Relaxed structures from a DFT study of AlBr2I adsorbed on Al-terminated D023-ZrAl3(110)

They can include metastable forms and reference structures, such as a clean host or a free molecule. Learned potentials proposed many of the starting structures, and made any amorphous part.

A slab (Al67Br2IZr18), relaxed in rev-vdW-DF2 with the first 48 atoms held:
88
Lattice="12.1265 0 0 -0.2084 12.1247 0 0 0 25" pbc="T T F"
Al 6.063 0 6
Al 0.993 1.01 6
Al 8.05 2.021 6
Al 2.979 3.031 6
Al 10.036 4.042 6
Al 4.966 5.052 6
Al -0.104 6.062 6
Al 6.952 7.073 6
Al 1.882 8.083 6
Al 8.938 9.094 6
Al 3.869 10.104 6
Al 10.925 11.114 6
Al 3.529 0.505 7.417
Zr 10.662 1.439 7.417
Zr 5.437 2.602 7.417
Al 0.444 3.537 7.417
Al 7.502 4.546 7.417
Zr 2.508 5.481 7.417
Zr 9.41 6.644 7.417
Al 4.416 7.579 7.417
Al 11.474 8.588 7.417
Zr 6.481 9.523 7.417
Zr 1.256 10.685 7.417
Al 8.389 11.62 7.417
Al 6.063 0 8.834
Al 0.993 1.01 8.834
Al 8.05 2.021 8.834
Al 2.979 3.031 8.834
Al 10.036 4.042 8.834
Al 4.966 5.052 8.834
Al -0.104 6.062 8.834
Al 6.952 7.073 8.834
Al 1.882 8.083 8.834
Al 8.938 9.094 8.834
Al 3.869 10.104 8.834
Al 10.925 11.114 8.834
Zr 3.451 0.581 10.25
Al 10.584 1.516 10.25
Al 5.515 2.525 10.25
Zr 0.522 3.46 10.25
Zr 7.423 4.623 10.25
Al 2.43 5.558 10.25
Al 9.488 6.567 10.25
Zr 4.495 7.502 10.25
Zr 11.396 8.665 10.25
Al 6.403 9.599 10.25
Al 1.334 10.608 10.25
Zr 8.467 11.543 10.25
Al 6.066 0.002 11.587
Al 8.047 2.016 11.585
Al 10.04 4.043 11.583
Al -0.103 6.074 11.601
Al 1.873 8.079 11.565
Al 3.871 10.098 11.59
Al 0.988 1.003 11.677
Al 2.966 3.019 11.704
Al 4.978 5.065 11.707
Al 6.957 7.074 11.686
Al 8.961 9.111 11.723
Al 10.906 11.093 11.725
Zr 10.64 1.445 13.039
Zr 9.427 6.63 13.046
Zr 6.481 9.544 13.038
Zr 1.271 10.662 13.047
Zr 5.438 2.607 13.063
Zr 2.495 5.49 13.08
Al 4.515 7.505 13.345
Al 3.461 0.558 13.398
Al 0.501 3.466 13.365
Al 7.436 4.62 13.427
Al 11.441 8.616 13.416
Al 8.452 11.559 13.415
Al 6.061 0.009 14.244
Al 8.039 2.025 14.24
Al 10.018 4.032 14.232
Al 1.933 8.103 14.206
Al 3.887 10.104 14.245
Al 11.975 6.049 14.342
Al 0.954 0.98 14.448
Al 6.975 7.105 14.47
Al 8.968 9.104 14.544
Al 10.912 11.089 14.545
Al 3.026 2.984 14.575
Al 4.989 5.049 14.587
Al 2.339 5.414 15.863
Br 2.32 3.057 16.996
Br 0.347 6.235 17.004
I 4.547 6.077 17.288

A slab (Al67Br2IZr18), relaxed in rev-vdW-DF2 with the first 48 atoms held:
88
Lattice="12.1265 0 0 -0.2084 12.1247 0 0 0 25" pbc="T T F"
Al 6.063 0 6
Al 0.993 1.01 6
Al 8.05 2.021 6
Al 2.979 3.031 6
Al 10.036 4.042 6
Al 4.966 5.052 6
Al -0.104 6.062 6
Al 6.952 7.073 6
Al 1.882 8.083 6
Al 8.938 9.094 6
Al 3.869 10.104 6
Al 10.925 11.114 6
Al 3.529 0.505 7.417
Zr 10.662 1.439 7.417
Zr 5.437 2.602 7.417
Al 0.444 3.537 7.417
Al 7.502 4.546 7.417
Zr 2.508 5.481 7.417
Zr 9.41 6.644 7.417
Al 4.416 7.579 7.417
Al 11.474 8.588 7.417
Zr 6.481 9.523 7.417
Zr 1.256 10.685 7.417
Al 8.389 11.62 7.417
Al 6.063 0 8.834
Al 0.993 1.01 8.834
Al 8.05 2.021 8.834
Al 2.979 3.031 8.834
Al 10.036 4.042 8.834
Al 4.966 5.052 8.834
Al -0.104 6.062 8.834
Al 6.952 7.073 8.834
Al 1.882 8.083 8.834
Al 8.938 9.094 8.834
Al 3.869 10.104 8.834
Al 10.925 11.114 8.834
Zr 3.451 0.581 10.25
Al 10.584 1.516 10.25
Al 5.515 2.525 10.25
Zr 0.522 3.46 10.25
Zr 7.423 4.623 10.25
Al 2.43 5.558 10.25
Al 9.488 6.567 10.25
Zr 4.495 7.502 10.25
Zr 11.396 8.665 10.25
Al 6.403 9.599 10.25
Al 1.334 10.608 10.25
Zr 8.467 11.543 10.25
Al 6.067 0.001 11.584
Al 8.05 2.033 11.596
Al 10.026 4.038 11.565
Al -0.103 6.056 11.59
Al 1.884 8.085 11.587
Al 3.866 10.099 11.585
Al 1.005 1.024 11.708
Al 2.984 3.033 11.688
Al 4.988 5.07 11.723
Al 6.933 7.051 11.725
Al 8.934 9.086 11.677
Al 10.912 11.103 11.703
Zr 5.455 2.589 13.041
Zr 2.508 5.502 13.041
Zr 9.424 6.62 13.045
Zr 6.459 9.527 13.04
Zr 10.65 1.447 13.084
Zr 1.257 10.692 13.063
Al 3.465 0.578 13.434
Al 0.543 3.464 13.355
Al 7.467 4.576 13.408
Al 4.481 7.516 13.417
Al 11.406 8.641 13.398
Al 8.45 11.544 13.367
Al 10.078 4.06 14.212
Al -0.088 6.064 14.244
Al 1.88 8.094 14.244
Al 3.858 10.108 14.24
Al 5.841 12.116 14.233
Al 8.009 2.01 14.329
Al 8.901 9.061 14.449
Al 3.01 3.063 14.469
Al 4.999 5.06 14.544
Al 6.941 7.045 14.547
Al 1.021 1.007 14.599
Al 10.969 11.064 14.572
Al 10.543 1.375 15.873
Br 10.244 11.152 16.994
Br 0.536 1.854 17.073
I 8.53 2.454 17.23

A slab (Al67Br2IZr18), relaxed in rev-vdW-DF2 with the first 48 atoms held:
88
Lattice="12.1265 0 0 -0.2084 12.1247 0 0 0 25" pbc="T T F"
Al 6.063 0 6
Al 0.993 1.01 6
Al 8.05 2.021 6
Al 2.979 3.031 6
Al 10.036 4.042 6
Al 4.966 5.052 6
Al -0.104 6.062 6
Al 6.952 7.073 6
Al 1.882 8.083 6
Al 8.938 9.094 6
Al 3.869 10.104 6
Al 10.925 11.114 6
Al 3.529 0.505 7.417
Zr 10.662 1.439 7.417
Zr 5.437 2.602 7.417
Al 0.444 3.537 7.417
Al 7.502 4.546 7.417
Zr 2.508 5.481 7.417
Zr 9.41 6.644 7.417
Al 4.416 7.579 7.417
Al 11.474 8.588 7.417
Zr 6.481 9.523 7.417
Zr 1.256 10.685 7.417
Al 8.389 11.62 7.417
Al 6.063 0 8.834
Al 0.993 1.01 8.834
Al 8.05 2.021 8.834
Al 2.979 3.031 8.834
Al 10.036 4.042 8.834
Al 4.966 5.052 8.834
Al -0.104 6.062 8.834
Al 6.952 7.073 8.834
Al 1.882 8.083 8.834
Al 8.938 9.094 8.834
Al 3.869 10.104 8.834
Al 10.925 11.114 8.834
Zr 3.451 0.581 10.25
Al 10.584 1.516 10.25
Al 5.515 2.525 10.25
Zr 0.522 3.46 10.25
Zr 7.423 4.623 10.25
Al 2.43 5.558 10.25
Al 9.488 6.567 10.25
Zr 4.495 7.502 10.25
Zr 11.396 8.665 10.25
Al 6.403 9.599 10.25
Al 1.334 10.608 10.25
Zr 8.467 11.543 10.25
Al 6.064 0.002 11.598
Al 8.048 2.017 11.594
Al 10.026 4.045 11.572
Al -0.103 6.065 11.586
Al 1.88 8.08 11.583
Al 3.869 10.104 11.561
Al 0.994 1.015 11.704
Al 2.97 3.014 11.71
Al 4.982 5.059 11.71
Al 6.94 7.06 11.714
Al 8.951 9.112 11.721
Al 10.904 11.101 11.722
Zr 9.425 6.646 13.04
Zr 6.466 9.526 13.039
Zr 1.258 10.668 13.043
Zr 10.645 1.46 13.054
Zr 5.448 2.584 13.085
Zr 2.518 5.47 13.054
Al 7.464 4.608 13.336
Al 3.457 0.559 13.394
Al 0.52 3.462 13.441
Al 4.482 7.514 13.39
Al 11.404 8.657 13.425
Al 8.416 11.595 13.445
Al 10.06 4.069 14.22
Al -0.094 6.066 14.24
Al 1.877 8.062 14.235
Al 3.849 10.062 14.199
Al 8.084 2.091 14.325
Al 5.825 12.05 14.335
Al 0.978 0.989 14.504
Al 4.976 5.082 14.509
Al 6.952 7.057 14.53
Al 8.932 9.115 14.541
Al 10.902 11.113 14.542
Al 2.968 3.073 14.643
Al 5.521 2.335 15.881
Br 5.634 0.01 16.859
Br 3.484 2.987 17.196
I 7.68 3.124 17.206

A slab (Al67Br2IZr18), relaxed in rev-vdW-DF2 with the first 48 atoms held:
88
Lattice="12.1265 0 0 -0.2084 12.1247 0 0 0 25" pbc="T T F"
Al 6.063 0 6
Al 0.993 1.01 6
Al 8.05 2.021 6
Al 2.979 3.031 6
Al 10.036 4.042 6
Al 4.966 5.052 6
Al -0.104 6.062 6
Al 6.952 7.073 6
Al 1.882 8.083 6
Al 8.938 9.094 6
Al 3.869 10.104 6
Al 10.925 11.114 6
Al 3.529 0.505 7.417
Zr 10.662 1.439 7.417
Zr 5.437 2.602 7.417
Al 0.444 3.537 7.417
Al 7.502 4.546 7.417
Zr 2.508 5.481 7.417
Zr 9.41 6.644 7.417
Al 4.416 7.579 7.417
Al 11.474 8.588 7.417
Zr 6.481 9.523 7.417
Zr 1.256 10.685 7.417
Al 8.389 11.62 7.417
Al 6.063 0 8.834
Al 0.993 1.01 8.834
Al 8.05 2.021 8.834
Al 2.979 3.031 8.834
Al 10.036 4.042 8.834
Al 4.966 5.052 8.834
Al -0.104 6.062 8.834
Al 6.952 7.073 8.834
Al 1.882 8.083 8.834
Al 8.938 9.094 8.834
Al 3.869 10.104 8.834
Al 10.925 11.114 8.834
Zr 3.451 0.581 10.25
Al 10.584 1.516 10.25
Al 5.515 2.525 10.25
Zr 0.522 3.46 10.25
Zr 7.423 4.623 10.25
Al 2.43 5.558 10.25
Al 9.488 6.567 10.25
Zr 4.495 7.502 10.25
Zr 11.396 8.665 10.25
Al 6.403 9.599 10.25
Al 1.334 10.608 10.25
Zr 8.467 11.543 10.25
Al 6.064 0.001 11.596
Al 8.047 2.016 11.601
Al 10.026 4.044 11.572
Al -0.103 6.064 11.585
Al 1.879 8.08 11.583
Al 3.868 10.105 11.56
Al 0.994 1.015 11.704
Al 2.97 3.014 11.709
Al 4.984 5.058 11.71
Al 6.94 7.06 11.715
Al 8.951 9.112 11.722
Al 10.904 11.102 11.723
Zr 9.425 6.646 13.043
Zr 6.466 9.526 13.038
Zr 1.256 10.668 13.043
Zr 10.645 1.46 13.055
Zr 5.446 2.582 13.087
Zr 2.52 5.47 13.05
Al 7.466 4.604 13.34
Al 3.456 0.556 13.393
Al 0.52 3.464 13.429
Al 4.483 7.512 13.391
Al 11.404 8.657 13.428
Al 8.415 11.598 13.447
Al 10.07 4.071 14.216
Al -0.09 6.068 14.239
Al 1.878 8.061 14.234
Al 3.848 10.059 14.196
Al 8.09 2.093 14.348
Al 5.823 12.047 14.33
Al 0.981 0.992 14.507
Al 4.973 5.078 14.517
Al 6.95 7.057 14.533
Al 8.931 9.117 14.542
Al 10.901 11.113 14.544
Al 2.966 3.073 14.641
Al 5.548 2.319 15.877
Br 5.382 12.115 16.852
Br 7.67 2.873 16.952
I 3.475 3.166 17.445
